Q: What does HSE06 on r²SCAN geometries give for an H atom (neighbours Zn at 1.79 Å (which has 4 O), In at 1.86 Å (5 O); nearest O at 2.46 and 2.53 Å) at interstitial H (charge -1; as H on metal; nearest metals Zn at 1.8 Å, In at 1.9 Å, Zn at 2.5 Å, In at 3.4 Å and Zn at 3.5 Å) in a-InGaZnO₄ (cooling rate 3 K/ps) (remark: such values missed their lab check, which had only other elements; a learned potential made the glass; usually not the lowest form at this charge; includes a lasting rearrangement of the glass; the sign means little, as η is near 1)?
A: The C_Q(²H) is 0.037 MHz and the EFG asymmetry parameter η is 0.95.